Compound; Symmetry; Method; Remark; ω_max(Γ) [cm⁻¹]
TiRu2Ge; Fm-3m; DFT-PBEsol; without LO-TO splitting; 246
MoMg3As4; #31; DFT-r2SCAN; without LO-TO splitting; 316